Simulation summary

gas-phase dissociative ionization e⁻ + SbCl2(OtBu) → SbCl(OtBu)⁺ + Cl + 2 e⁻
functional: r2SCAN-D4//ωB97X-D3(BJ)
remark: not checked against measurements
thermodynamic energy threshold E_thr at 0 K: 10.85 eV

the reaction MoCp(CO)2(NO)* → Mo(cyclo[CCHCHCHCH])(CO)2(NO)* + H* on Mo(110) precovered with 9.1 CO per nm², 1.75 nm² cell
functional: rev-vdW-DF2
remark: this method missed its lab check on clean surfaces' barriers; the barrier may be too high, as the path starts above the reactants' lowest state; the layer rearranges into a higher form than its reference, and a lower one may exist
transition-state energy relative to that on the clean surface, both referenced to the gas phase: 1.83 eV

TaF₅* on Al₃Ta(110) (Al-terminated) with 15.1 F per nm² pre-adsorbed, supercell area of 1.4 nm²
functional: rev-vdW-DF2
remark: this method missed its lab check on clean surfaces; the surface itself rearranges; the layer rearranges into a lower form than its reference; an adsorbed state may be short-lived; the layer has a lower arrangement that the search missed; the search may have missed a lower arrangement of the layer; may include a further rebuilding of the surface; it binds differently on the clean surface
adsorption energy penalty vs. the clean surface (positive = weaker binding): 1.94 eV

AlN (P63mc) with C on 6.25% of the Al sites (3.0×10²¹ cm⁻³), periodic array of neutral dopants, at the undoped r2SCAN lattice, site symmetry m, no spin-orbit coupling
functional: HSE06 on r2SCAN geometries
remark: not checked against measurements
calculated ⟨E⟩ − E_v of the minority-spin impurity band in the bandgap: 0.67 eV
calculated E_min − E_V for the minority-spin impurity band in the band gap: 0.40 eV
calculated in-gap impurity band (IB) upper edge for minority spin (VBM = 0): 0.81 eV
minority-spin (↓) in-gap IB filling: 100 %
projection of the spin-down (minority) in-gap impurity band onto the C atom: 2 %
fraction of the minority-spin in-gap impurity band localized on the nearest neighbors of C: 69 %

bare Al(111) substrate, ordered monolayer of the carboxylic acid C11H5F17O2 (R-COOH → RCOO* + ½ H2, R = 1H,1H,2H,2H-perfluorodecyl)
functional: rev-vdW-DF2
remark: this kind of calculation missed its lab check
surface coverage that minimizes the energy per molecule (out of 2.42, 2.9 and 3.63): 2.90 molecules/nm²

amorphous In-Ga-Zn-O (In:Ga:Zn = 2:1:3), O atom (bonded to 1 In, 1 Ga and 2 Zn at 1.87 to 2.31 Å), quenched structure 4, no defects
functional: r2SCAN with semicore states
remark: such values missed their lab check; a learned potential made the glass; the sign means little, as η is near 1
¹⁷O quadrupole coupling constant (C_Q): -2.85 MHz

In on Hf's site near the interface of amorphous HfO2 on amorphous InGa3Zn2O8, 1.4 Å into the amorphous HfO2 from interface 2, at a site bonded to 6 O
functional: HSE
remark: one site in one model
net spin magnetic moment in charge state 0: 1 Bohr magnetons
shortest interatomic distance from the In atom to a bonded neighbour, O, charge state 0: 2.089 Å
Q(In) from IAO analysis, charge state 0: 1.17 e
largest local magnetic moment by Hirshfeld analysis, on O, charge state 0: 0.48 Bohr magnetons

partially Br-substituted Ge(100)-(2×1):H (one H per dimer atom, 1.6 H nm⁻² exchanged for Br), 1.28 nm² supercell
functional: RPBE//r2SCAN+rVV10
remark: r2SCAN+rVV10 missed its lab check on level shifts
vacuum level offset between the modified and unmodified surfaces (modified minus unmodified), referenced to the bulk-like region of the slab: 0.53 eV

reduced-density amorphous InGaZnO₄ (ρ = 5.53 g cm⁻³), O atom (bonded to 2 In and 1 Zn; 2.96 Å from the defect) at an O vacancy with one H 2.5 Å away (charge -1; as H on metal; the missing O was bonded to 4 In; the metals nearest to the vacant site are In at 1.9 Å, In at 2.0 Å, In at 2.5 Å, In at 2.7 Å and Ga at 3.6 Å)
functional: LAK on r2SCAN geometries
remark: such values missed their lab check; a learned potential made the glass; metals trap two of the electrons, and in HSE06 such forms are almost never as stable as charge +1; includes a lasting rearrangement of the glass
¹⁷O quadrupole coupling constant (C_Q): 4.61 MHz

gas-phase protolysis Rh(MeCp)(chd) + HBr → Rh(chd)Br + MeCpH, MeCpH: 1-methylcyclopentadiene, chd: 1,3-cyclohexadiene
functional: ωB97M-V//ωB97X-D3(BJ)
Eckart tunneling coefficient of the highest-lying transition state at 100 °C: 1
Eckart tunneling coefficient of the highest-lying transition state at 200 °C: 1
Eckart tunneling coefficient of the highest-lying transition state at 300 °C: 1
Eckart tunneling coefficient of the highest-lying transition state at 400 °C: 1

x = 1.75 composition of a-SiOₓ modeled by Si₄₀O₇₀, reaction Si-O + HCl → Si-Cl + H-O of one molecule with one Si-O bond, for one representative 1.63 Å Si–O bond, attacked Si coordinated by 4 O, leaving O by 2 Si, Si–O–Si angle 137°
functional: PBE0-D3(BJ) on r2SCAN+rVV10 geometries
remark: not checked against measurements; the glass is a bond-switching model
insertion energy of the intact molecule from the gas phase to a site beside the bond in the empty glass: -0.23 eV

B1 MgO, Na_Mg–Na_Mg center, ground-state structure at each charge state q
functional: HSEsol
remark: the supercell may bias an open shell's anisotropy; not checked against measurements
(dE_f/dε_∥)_min over orientations, (001) biaxial strain, tension positive, q = -1, E_F = E_VBM: -169 meV/%
max. slope of formation energy vs. (001) biaxial tensile strain across orientational variants of the defect, q = -1, E_F = VBM: -150 meV/%
strain sensitivity of the defect formation energy under [110] uniaxial tensile stress, signed minimum over orientations (q = -1, Fermi level at VBM): -96 meV/%
max ∂E_form/∂ε for [110] uniaxial stress, tension positive, maximum taken over orientations, charge state q = -1, ε_F = VBM: -43 meV/%

geminal-silanol-terminated α-quartz SiO₂(0001) (9.7 OH nm⁻²), etch step (*O)SiF3 + H(g) → *O• + SiHF3(g) (H• breaking the last Si-O back bond, from the Si side; once the site has reacted with 1 HF), cell area 1.44 nm²
functional: transition-state theory on r2SCAN+rVV10
remark: this method missed its lab check on barriers; a lower path may exist; semilocal DFT tends to lower or remove radicals' barriers; the products lie above the transition state
decadic logarithm of the barrier-crossing frequency per vacant site in s⁻¹ from the gas at 1 Torr and 25 °C: -25.9
decadic logarithm of the barrier-crossing frequency per vacant site in s⁻¹ from the gas at 1 Torr and 250 °C: -12.6
decadic logarithm of the barrier-crossing frequency per vacant site in s⁻¹ from the gas at 1 Torr and 600 °C: -5.6

Al(CH3CH(CH2)CH3)Cl adsorbed on Al-terminated Ni2Al3(10-11)
functional: rev-vdW-DF2
remark: this method missed its lab check
ΔE_f [Al(s), CH₄(g), HCl(g), H₂(g) reference]: 0.11 eV

bare tetragonal W2N(001), of the β-Mo2N type, ordered monolayer of the phosphonic acid C6H7O3P (R-PO(OH)2 → RPO3H* + ½ H2, R = phenyl), 3.64 molecules per nm², 2 per cell
functional: BEEF-vdW on rev-vdW-DF2 geometries
remark: not checked against measurements
work function of the bare surface: 4.18 eV

single Zn adatom on one-layer MoTe₂, unreacted on the surface
functional: HSE06+D3(BJ)//r2SCAN+rVV10
remark: the same calculation in r2SCAN+rVV10 missed its lab check
binding energy relative to the free atom (positive = bound): 0.47 eV

amorphous In-Ga-Zn-O (In:Ga:Zn = 1:1:2), Ga atom (bonded to 4 O; 2.76 Å from the defect) at an O vacancy (charge +2; the missing O was bonded to 2 In, 1 Ga and 1 Zn; nearest metals In at 2.3 Å, Zn at 2.5 Å, Ga at 2.8 Å, In at 2.8 Å and Ga at 3.0 Å)
functional: HSE06 on r2SCAN geometries
remark: such values missed their lab check; a learned potential made the glass
⁷¹Ga QCC (C_Q): 18.3 MHz

wet-etch step in which H₃PO₄ in water breaks the Si-N bond of the SiCN cluster model SiF₃-NHSi(CH₃)₃, 3 additional explicit water molecules, 1 M etchant, associative mechanism
functional: r2SCAN-D4/SMD//B3LYP-D4
remark: this method missed its lab check; rough, as its top isn't a saddle; ωB97M-V's Si-N barriers are far below those from measured etch rates
Δ‡G at 25 °C (greatest increase from the reactants or any preceding local minimum): 62.1 kJ/mol
per-bond log10 TST rate (rate in s⁻¹) for 1 M etchant at T = 25 °C: 1.9

short-circuited thin-film capacitor of (001)-oriented P4mm PbTiO₃ contacted by the RuO₂ planes of two SrRuO₃(001) electrodes, PbO-terminated, 17 cation planes, SrRuO₃ cubic perovskite electrodes strained to the film, abrupt single domain, full Ca substitution in the top terminal plane, P toward the bottom interface
functional: spin-polarized r2SCAN+rVV10 on geometries relaxed without spin
remark: the same calculation in HSE06 missed its lab check; sensitive to spin; a band edge is near the Fermi level in r2SCAN+rVV10, so carriers may spill into the film
electron barrier height for polarization directed away from the interface: 1.33 eV
φ_Bn at the interface where P points from the film into the electrode: 0.12 eV
hole barrier height for polarization directed away from the interface: 0.63 eV
hole Schottky barrier height with polarization pointing toward the interface: 1.84 eV

reaction Al(N(CH3)2)2(acac)* → Al(N(CH3)2)(acac)* + N(CH3)2* on Al/Cu-terminated θ-CuAl2(101), acac: acetylacetonate
functional: harmonic transition-state theory on optB88-vdW//rev-vdW-DF2
remark: the same calculation in rev-vdW-DF2 missed its lab check on barriers
base-10 logarithm of the forward reaction rate constant in s⁻¹ at 200 °C: 11.5
base-10 logarithm of the forward reaction rate constant in s⁻¹ at 300 °C: 11.8
base-10 logarithm of the forward reaction rate constant in s⁻¹ at 400 °C: 11.9
lg(k_rev/s⁻¹) at 300 °C, site-normalised, unit coverages: 8.9
log10 of the fraction of gas-phase collisions with the surface that lead to reaction at 300 °C: 0.0

SiH₂I₂ adsorbed on the Si-terminated (011) surface of MnP-type RhSi (axes b < a < c) with 15.2 F per nm² adsorbed beforehand, supercell area of 1.58 nm²
functional: rev-vdW-DF2
remark: this method missed its lab check on clean surfaces; the surface itself rearranges; the layer rearranges into a lower form than its reference; an adsorbed state may be short-lived; the layer has a lower arrangement that the search missed; may include a further rebuilding of the surface; the layer is metastable
ΔE_ads (negative for stable adsorption): -0.40 eV

the reaction NiCl2* → NiCl* + Cl* on Al/Ni-terminated NiAl(110) precovered with 3.2 CH3CH(CH2)CH3 per nm², 0.94 nm² cell
functional: rev-vdW-DF2
remark: this method missed its lab check on clean surfaces' barriers
reverse activation energy relative to the separately adsorbed products: 0.66 eV
transition-state energy relative to that on the clean surface, both referenced to the gas phase: 0.16 eV

free-standing (101) slab of tetragonal (P42/nmc) ZrO₂ with 6 cation layers, both faces clean, 1 O vacancy and 1 substitutional Be (Zr site, mid-film) per 45 Å² cell, (hkl) in the 3.6 × 3.6 × 5.2 Å setting
functional: one-shot HSE06 on r2SCAN+rVV10 orbitals and geometries
remark: not checked against measurements; the doped film is only metastable; the k-mesh can miss a band edge
ionisation potential referenced to the higher of the two faces' vacuum levels: 7.89 eV
ionisation potential referenced to the lower of the two faces' vacuum levels: 7.59 eV
electron affinity of the surface with the higher vacuum level: 2.46 eV
E_vac − E_CBM on the side where the vacuum level is lower: 2.17 eV
calculated band gap (counting any surface states): 5.4 eV

slab of hexagonal wurtzite Zn₀.₆₇Mg₀.₃₃O(0001) in contact on both sides with the (0001) surface of short-circuited ruthenium electrodes, single-domain film 8 cation planes thick, atomically sharp interfaces, less abundant cation ordered in zigzag chains, hexagonal close-packed ruthenium strained to match the film
functional: r2SCAN+rVV10
remark: the same calculation in HSE06 missed its lab check; a band edge is near the Fermi level in r2SCAN+rVV10, so carriers may spill into the film
electron barrier height for polarization directed away from the interface: -0.27 eV
φ_Bn at the interface where P points from the film into the electrode: 0.78 eV
hole barrier height for polarization directed away from the interface: 2.40 eV
hole Schottky barrier height with polarization pointing toward the interface: 1.34 eV

SiTi (Pnma, #62), Cu impurity, chemical potentials bounded by the elemental phases or spontaneous vacancy formation, competing compounds not considered
functional: RPBE on r2SCAN geometries
remark: not checked against measurements
Ti-rich equilibrium activation enthalpy of interstitial diffusion, with its most stable site as the zero of energy: 4.88 eV
Si-rich equilibrium activation enthalpy of interstitial diffusion, with its most stable site as the zero of energy: 3.40 eV

a-InZnO (In:Zn = 5:1), In atom (neighbours O at 2.03, 2.06, 2.12, 2.23 and 2.40 Å; nearest metal In at 3.27 Å; 2.74 Å from the defect) at interstitial H (charge +1; as a hydroxyl; nearest metals In at 2.5 Å, In at 2.6 Å, In at 2.7 Å, In at 2.8 Å and In at 3.2 Å)
functional: LAK on r2SCAN geometries
remark: such values missed their lab check, which had only other elements; a learned potential made the glass
QCC C_Q for In-115: -323 MHz
EFG asymmetry parameter η: 0.48

amorphous In-Ga-Zn oxide (In:Ga:Zn = 5:1:6), O atom (neighbours Ga at 1.85 Å (which has 4 O), Zn at 1.94 Å (4 O), In at 2.14 Å (6 O)), defect-free, quenched sample 7
functional: r2SCAN ΔSCF
remark: not checked against measurements; a learned potential made the glass
O 1s core-level binding energy shift relative to the O average in the defect-free film: 0.12 eV

a-InZnO (In:Zn = 1:2), O atom (bonded to 3 In and 1 Zn; 3.41 Å from the defect) at an O vacancy (charge 0; the missing O was bonded to 4 Zn; nearest metals Zn at 1.6 Å, Zn at 1.7 Å, Zn at 1.8 Å, Zn at 2.4 Å and Zn at 3.4 Å)
functional: HSE06 on r2SCAN geometries
remark: such values missed their lab check; a learned potential made the glass
¹⁷O quadrupole coupling constant (C_Q): -1.90 MHz

a-InGaO (In:Ga = 3:1), O atom (bonded to 2 In and 1 Ga; 2.73 Å from the defect) at an O vacancy (charge +2; the missing O was bonded to 3 In; nearest metals In at 2.5 Å, In at 2.6 Å, In at 2.9 Å, Ga at 3.1 Å and In at 3.2 Å)
functional: HSE06 on r2SCAN geometries
remark: such values missed their lab check; a learned potential made the glass; includes a lasting rearrangement of the glass
¹⁷O quadrupole coupling constant (C_Q): 6.14 MHz

amorphous In-Ga-Zn-O (In:Ga:Zn = 1:3:2), O atom (bonded to 1 In and 2 Ga; 3.86 Å from the defect) at interstitial H (charge -1; as a hydroxyl; nearest metals Zn at 2.4 Å, Zn at 2.4 Å, Zn at 2.4 Å, Ga at 2.6 Å and In at 2.7 Å)
functional: LAK on r2SCAN geometries
remark: such values missed their lab check; a learned potential made the glass; metals trap two of the electrons, and in HSE06 such forms are almost never as stable as charge +1; includes a lasting rearrangement of the glass
¹⁷O quadrupole coupling constant (C_Q): 4.79 MHz

β-N₄Si₃, Al_Si–V_N center, 3-fold Si-coordinated N site, mean distance 1.73 Å, total magnetic moment 0 μB for q = 0 and 1 μB for q = -1
functional: r2SCAN + one-dimensional multiphonon theory with HSE06 coupling
remark: from an extrapolated curve; such values missed their lab check badly, and real capture can be far faster
direct multiphonon-emission cross section for conduction-band electron capture at room temperature, q = 0: 6.1e-18 cm²

step SiH₃Cl* → SiH₂Cl* + H* on EtCp-precovered CoSi(100) (Co/Si termination, 1.9 EtCp nm⁻²), supercell area of 1.56 nm²
functional: rev-vdW-DF2
remark: this method missed its lab check on clean surfaces' barriers; the clean surface's value is doubtful; the clean surface's cell may differ in width
transition-state energy relative to that on the clean surface, both referenced to the gas phase: 0.06 eV